Simulation summary

harmonic transition-state theory on optB88-vdW//rev-vdW-DF2 predicts that the ligand-dissociation step Ir(cyclo[CCHCHCHCH])(C2H4)2* ⟶ Ir(C2H4)2* + cyclo[CCHCHCHCH]* at the Ir(111) surface (remark: the same calculation in rev-vdW-DF2 missed its lab check on barriers; an adsorbate's ring lies on the surface, and has nearly left its metal; the saddle has no imaginary mode on a rigid slab; the saddle is mainly another motion than the bond's breaking) has a decadic logarithm of the forward rate coefficient in s⁻¹ at 200 °C of 6.3, a decadic logarithm of the forward rate coefficient in s⁻¹ at 300 °C of 7.6 and a decadic logarithm of the forward rate coefficient in s⁻¹ at 400 °C of 8.5.
harmonic transition-state theory on optB88-vdW//rev-vdW-DF2 gives the reaction cyclo[CH2CH2CH2CHCHCH]* → chd* + H* on Mo/Si-terminated tetragonal MoSi2(110) (chd: 1,3-cyclohexadiene) (remark: the same calculation in rev-vdW-DF2 missed its lab check on barriers) a decadic logarithm of the forward rate coefficient in s⁻¹ at 200 °C of 8.6, a decadic logarithm of the forward rate coefficient in s⁻¹ at 300 °C of 9.3, a decadic logarithm of the forward rate coefficient in s⁻¹ at 400 °C of 9.8 and a log10 kb (s⁻¹ per site, unit coverages) at 300 °C of 7.2.